Simulation summary

According to N12, Au$_2$MoRu$_2$Ta (Amm2, #38) has a D(E) averaged from about 0.4 eV below to about 0.4 eV above E<sub>F</sub> of 0.692 states/eV per atom.
At the HSEsol+SOC level, Ga<sub>2</sub>Al<sub>4</sub>N<sub>5</sub>P (P3m1, #156) (+1.5% biaxial strain in the (11-20) plane) shows a D(E) averaged from about 0.4 eV below to about 0.4 eV above E<sub>F</sub> of 0.035 states/eV per atom, an E<sub>strained</sub> − E<sub>unstrained</sub> of 5.683 meV atom⁻¹ and a mean biaxial stress (tension positive) of 5.262 GPa.
At the HSE level, Fe<sub>2</sub>IrAl<sub>3</sub> (P4/mmm, #123) shows a D(E) averaged from about 0.4 eV below to about 0.4 eV above E<sub>F</sub> of 0.229 states/eV per atom, a spin polarization P close to the Fermi level of -27.13 % and a max. atomic spin moment m<sub>s</sub> of 2.681 μ_B.
According to PBEsol+SOC, MnCo<sub>3</sub>Ga<sub>2</sub> (P2/m, #10) has a D(E) averaged from about 0.4 eV below to about 0.4 eV above E<sub>F</sub> of 0.696 states/eV per atom, a max. atomic spin moment m<sub>s</sub> of 2.988 μ_B and a largest magnitude of the atomic orbital moment μ<sub>L</sub> of 0.019 μ_B.
According to rev-vdW-DF2, PtCo<sub>2</sub>NiGe<sub>2</sub> (Pmm2, #25) has a D(E) averaged from about 0.4 eV below to about 0.4 eV above E<sub>F</sub> of 0.971 states/eV per atom, a spin polarization P close to the Fermi level of -45.29 % and a max. atomic spin moment m<sub>s</sub> of 0.846 μ_B.
At the GGA-PBEsol level, CoNi<sub>2</sub>Ga (P4/mmm, #123) shows a D(E) averaged from about 0.4 eV below to about 0.4 eV above E<sub>F</sub> of 1.165 states/eV per atom, a spin polarization P close to the Fermi level of -55.15 % and a max. atomic spin moment m<sub>s</sub> of 1.230 μ_B.
According to HISS, Zr<sub>5</sub>VN<sub>6</sub> (P-3m1, #164) (remark: not the ground state; doubtful) has a D(E) averaged from about 0.4 eV below to about 0.4 eV above E<sub>F</sub> of 0.319 states/eV per atom.
At the WC level, MgHfZrPd (P4mm, #99) shows a D(E) averaged from about 0.4 eV below to about 0.4 eV above E<sub>F</sub> of 0.608 states/eV per atom.
According to HSE, ScCo<sub>3</sub>B<sub>2</sub> (P6/mmm, #191) has a D(E) averaged from about 0.4 eV below to about 0.4 eV above E<sub>F</sub> of 0.251 states/eV per atom.
At the r²SCAN level, HfZrTiN<sub>3</sub> (C2, #5) shows a D(E) averaged from about 0.4 eV below to about 0.4 eV above E<sub>F</sub> of 0.386 states/eV per atom.
According to r²SCAN, WC-type hafnium monosulfide has a D(E) averaged from about 0.4 eV below to about 0.4 eV above E<sub>F</sub> of 0.100 states/eV per atom and a highest Γ-point phonon frequency of the simulation cell of 351.4 cm-1.
At the HSE level, Ta<sub>2</sub>Rh<sub>2</sub>In (I4/mmm, #139) shows a D(E) averaged from about 0.4 eV below to about 0.4 eV above E<sub>F</sub> of 0.418 states/eV per atom.
At the optB88-vdW level, Pt5Pd (P2/m) shows a D(E) averaged from about 0.4 eV below to about 0.4 eV above E<sub>F</sub> of 1.501 states/eV per atom.
According to LDA (VWN), FeIr<sub>3</sub> (P4/mmm, #123) has a D(E) averaged from about 0.4 eV below to about 0.4 eV above E<sub>F</sub> of 1.125 states/eV per atom and a max. atomic spin moment m<sub>s</sub> of 1.957 μ_B.
According to TPSS, δ-tungsten carbide has a D(E) averaged from about 0.4 eV below to about 0.4 eV above E<sub>F</sub> of 0.161 states/eV per atom.
According to optPBE-vdW, V<sub>4</sub>Rh<sub>4</sub>ZnIn<sub>3</sub> (I4mm, #107) (remark: doubtful) has a D(E) averaged from about 0.4 eV below to about 0.4 eV above E<sub>F</sub> of 0.818 states/eV per atom.
At the GGA-PBEsol level, La2W4Pb2SiGeC2 (I4mm) shows a D(E) averaged from about 0.4 eV below to about 0.4 eV above E<sub>F</sub> of 0.502 states/eV per atom, a shear modulus (VRH average) of 81.98 GPa, a Young's modulus E in the Hill approximation of 205.3 GPa, a second-order elastic constant C<sub>11</sub> of 306.7 GPa, a second-order elastic constant C<sub>12</sub> of 128.7 GPa and a second-order elastic constant C<sub>13</sub> of 85.24 GPa.
At the SOGGA level, TaAgPd (Ama2, #40) shows a D(E) averaged from about 0.4 eV below to about 0.4 eV above E<sub>F</sub> of 0.510 states/eV per atom, a shear modulus (VRH average) of 73.41 GPa, a Young's modulus E in the Hill approximation of 197.1 GPa, a highest Γ-point phonon frequency of the simulation cell of 207.0 cm-1, a mixing energy relative to TaPd<sub>2</sub> and TaAg<sub>2</sub> in the Cmcm structure of -33.54 meV atom⁻¹ and a Poisson's ratio (Voigt–Reuss–Hill average) of 0.343.
At the DFT-LDA level, YScSb (P4/nmm, #129) shows a D(E) averaged from about 0.4 eV below to about 0.4 eV above E<sub>F</sub> of 0.891 states/eV per atom.
At the HISS level, ZrPdAg (I4mm) shows a D(E) averaged from about 0.4 eV below to about 0.4 eV above E<sub>F</sub> of 0.303 states/eV per atom.
At the GGA-PBEsol level, paramontroseite vanadium dioxide (+2.4% biaxial strain in the (010) plane, other dimensions held) shows a D(E) averaged from about 0.4 eV below to about 0.4 eV above E<sub>F</sub> of 0.517 states/eV per atom, a spin polarization P close to the Fermi level of 88.42 %, a max. atomic spin moment m<sub>s</sub> of 0.858 μ_B, an E<sub>strained</sub> − E<sub>unstrained</sub> of 7.458 meV atom⁻¹ and a mean biaxial stress (tension positive) of 4.757 GPa.
According to BLYP, Sn<sub>4</sub>Ge<sub>7</sub>Si (P3m1, #156) (-3% biaxial strain in the (0001) plane, other dimensions held) (remark: doubtful) has a D(E) averaged from about 0.4 eV below to about 0.4 eV above E<sub>F</sub> of 0.202 states/eV per atom and an E<sub>strained</sub> − E<sub>unstrained</sub> of 17.56 meV atom⁻¹.
According to r2SCAN+SOC, In<sub>5</sub>GaS<sub>8</sub> (I-4, #82) (at 2 GPa) has a D(E) averaged from about 0.4 eV below to about 0.4 eV above E<sub>F</sub> of 0.232 states/eV per atom.
At the optB88-vdW level, TaPd<sub>2</sub>Al (P4/mmm, #123) shows a D(E) averaged from about 0.4 eV below to about 0.4 eV above E<sub>F</sub> of 0.612 states/eV per atom.